Calculated properties

## Ba$_4$AmO$_5$ [I4, No. 79]
DFT (r2SCAN) results
formation energy: -2.75 eV/atom

## Na$_2$TlTbCl$_6$ [R3, No. 146]
r2SCAN+rVV10 results
hole mass (in the ab plane): 3.8 m_e
hole mass (along c): 6.0 m_e

## Ta6FeRu5 [Immm]
DFT (r2SCAN) results
calculated band gap: 0.00 eV

## Rb3AgPd2F9 [P-3m1]
DFT (r2SCAN) results
electrons per atom (filled shells, F 2p): 5.7
band centre from the Fermi level (filled shells, F 2p): -4.43 eV

## Ti$_6$NiSn$_2$ [P$\bar{6}$2m, No. 189]
DFT (r2SCAN) results
shear modulus: 58.1 GPa
Young's modulus: 150 GPa
Poisson ratio: 0.29
density: 6.11 g/cm³
hydrostatic bulk modulus: 117 GPa
universal anisotropy index: 0.42

## 6H-PbI2 [P3m1]
r2SCAN+rVV10 results
mean electron effective mass: 0.39 m_e

## C$_{12}$H$_{12}$N$_4$O$_2$S [P$\bar{1}$, No. 2]
hybrid DFT (HSE06) results
calculated band gap: 2.98 eV

## Sc$_2$Ir$_5$B$_4$ [Fmmm, No. 69]
DFT (r2SCAN) results
interband ε2 (3 eV): 15
interband ε2 (5 eV): 9.6

## NaC2O3N2H3 [P21/m]
DFT (r2SCAN) results
mean Bader basin volume (Na): 8.6 Å³
mean Bader basin volume (C): 9.7 Å³
mean Bader basin volume (O): 15.5 Å³
mean Bader basin volume (N): 11.1 Å³
mean Bader basin volume (H): 4.3 Å³

## La4Pd2O [I4/mmm]
DFT (r2SCAN) results
mean interband ε2 from 800 to 2500 nm: 24

## Mg3Rh3In2 [Pmmm]
DFT (r2SCAN) results
nearest neighbours (Mg–Rh): 2.67 Å
nearest neighbours (Rh–In): 2.72 Å
nearest neighbours (Mg–In): 2.88 Å

## LiZrPtAl [F$\bar{4}$3m, No. 216]
DFT (r2SCAN) results
electrons per atom (filled shells, Zr 4d): 3.2
band centre from the valence band top (filled shells, Zr 4d): -1.93 eV
electrons per atom (filled shells, Pt 5d): 8.8
band centre from the valence band top (filled shells, Pt 5d): -3.71 eV
electrons per atom (filled shells, Al 3p): 2.7
band centre from the valence band top (filled shells, Al 3p): -2.14 eV

## Np$_2$ONS [P3m1, No. 156]
DFT (r2SCAN) results
energy above hull: 0.0 meV/atom
cohesive energy: 6.38 eV/atom
density: 10.18 g/cm³
formation energy with spin-orbit coupling: -2.490 eV/atom

## V$_{12}$CuGe$_3$ [Pmmm, No. 47]
DFT (r2SCAN) results
log moment slope with log volume: 8.26
hydrostatic bulk modulus: 165 GPa

## ScAgZnSn [Pmmm]
DFT (r2SCAN) results
remark: metallic, and in good metals electrons carry most of the heat
bulk over shear modulus: 2.05
longitudinal sound speed: 4.33 km/s
transverse sound speed: 2.35 km/s
mean sound speed: 2.63 km/s
Debye temperature: 292 K
minimum lattice thermal conductivity: 0.70 W/(m K)

## Sn5Se6 [C2/m]
r2SCAN+rVV10 results
states at the Fermi level: 0.33 per eV per atom